tungsten dioxydichloride (WO2Cl2) [Pmc21]; r2SCAN+rVV10 (remark: doubtful); effective mass of electrons 0.67 m0
Zn2InAl3O8 [Cm], -3% biaxial strain in the (100) plane; PBE; effective mass of electrons 0.30 m0
SnCd3Zn4O8 [Cm]; r²SCAN; effective mass of electrons 0.76 m0
AlB3N4 [Pmm2]; PBE+D3(BJ); effective mass of electrons 0.68 m0
Ca4PI5 [I4/mmm]; PBE+D3(BJ); effective mass of electrons 0.44 m0
AlTaC2 [P63mc]; r²SCAN; effective mass of electrons 0.42 m0
lithium carbonate (Li2CO3) [C2/m]; PBEsol; effective mass of electrons 1.66 m0
CdZn3S2Se2 [P3m1], -2.4% biaxial strain in the (0001) plane; LDA; effective mass of electrons 0.08 m0